{"compound": "Ga5Sb3N6As2", "space_group": "P3m1, #156", "method": "DFT-r2SCAN", "energy of formation [eV/atom]": 0.05}
{"compound": "Sr2SnS3", "space_group": "C2/c, #15", "method": "PET-OMAD-S (machine-learned potential)", "energy of formation [eV/atom]": -1.62}
{"compound": "Al7AsSb6", "space_group": "R3m", "method": "DFT-PBEsol", "energy of formation [eV/atom]": -0.15}
{"compound": "SnGe2SiO8", "space_group": "Cmmm, #65", "method": "DFT-PBEsol", "energy of formation [eV/atom]": -1.99}
{"compound": "HfZrSSe2Te", "space_group": "P1, #1", "method": "HSE06+D3(BJ)", "energy of formation [eV/atom]": -1.47}
{"compound": "BaSrHfNbO6", "space_group": "F-43m, #216", "method": "OFR2", "remark": "doubtful: it includes the strain energy of another functional's geometry", "energy of formation [eV/atom]": -3.22}
{"compound": "BaMnNiSbAs", "space_group": "C2221", "method": "DFT (LDA)", "remark": "doubtful: it includes the strain energy of another functional's geometry", "energy of formation [eV/atom]": -0.48}
{"compound": "ZrV4W", "space_group": "F-43m, #216", "method": "DFT-HSE06", "energy of formation [eV/atom]": 0.00}
{"compound": "PbAl2HfSe6", "space_group": "R-3", "method": "DFT-r2SCAN", "energy of formation [eV/atom]": -1.03}
{"compound": "B4P2BiSb", "space_group": "P-4m2", "method": "DFT-r2SCAN", "energy of formation [eV/atom]": 0.21}
{"compound": "MgZn4Se4Te", "space_group": "Imm2, #44", "method": "DFT-PBEsol", "energy of formation [eV/atom]": -0.69}
{"compound": "CsScTe2", "space_group": "P63/mmc, #194", "method": "MACE-MPA-0 (machine-learned potential)", "energy of formation [eV/atom]": -1.26}
{"compound": "Sc2N", "space_group": "I41/amd", "method": "MACE-MPA-0 (machine-learned potential)", "energy of formation [eV/atom]": -1.31}
{"compound": "Sr2LiO2Br", "space_group": "R-3m, #166", "method": "SevenNet-l3i5 (machine-learned potential)", "energy of formation [eV/atom]": -2.32}
{"compound": "Mg3CdO4", "space_group": "Pmm2, #25", "method": "DFT-r2SCAN", "energy of formation [eV/atom]": -2.46}
{"compound": "Y2AuAg", "space_group": "Amm2, #38", "method": "DFT-r2SCAN", "energy of formation [eV/atom]": -0.65}
{"compound": "BiInSb2S6", "space_group": "R3m, #160", "method": "optB88-vdW", "remark": "doubtful: it includes the strain energy of another functional's geometry", "energy of formation [eV/atom]": -0.48}
{"compound": "scandium(III) telluride", "space_group": "C2/c, #15", "method": "PET-OMAD-S (machine-learned potential)", "energy of formation [eV/atom]": -1.20}
{"compound": "Ti2NiAg", "space_group": "P4mm, #99", "method": "DFT-PBEsol", "energy of formation [eV/atom]": -0.19}
{"compound": "Ba3Y", "space_group": "Cmmm, #65", "method": "r2SCAN+SOC", "energy of formation [eV/atom]": 0.18}
{"compound": "Pb4SSeTe2", "space_group": "P3m1", "method": "DFT (LDA)", "energy of formation [eV/atom]": -0.27}
{"compound": "La2Ni4ZnGe3", "space_group": "P-4m2, #115", "method": "DFT-PBEsol", "energy of formation [eV/atom]": -0.66}
{"compound": "HfNb5C3N3", "space_group": "P3m1, #156", "method": "r2SCAN+SOC", "energy of formation [eV/atom]": -1.00}
{"compound": "Ca2Zn3Se4Te", "space_group": "Imm2, #44", "method": "PET-MAD-S 1.6+D3(BJ) (machine-learned potential)", "energy of formation [eV/atom]": -1.19}